Calculated properties

Q: What does r²SCAN give for Ni<sub>6</sub>GeS<sub>2</sub> (I4mm)?
A: The mean atoms-in-molecules (AIM) charge on Ni is 0.18 e, the mean atoms-in-molecules (AIM) charge on Ge is 0.21 e and the mean atoms-in-molecules (AIM) charge on S is -0.63 e.

Q: What does r²SCAN give for Sc<sub>5</sub>CoIr<sub>4</sub> (P4/mmm)?
A: The mean atoms-in-molecules (AIM) charge on Sc is 1.59 e, the mean atoms-in-molecules (AIM) charge on Co is -1.26 e and the mean atoms-in-molecules (AIM) charge on Ir is -1.68 e.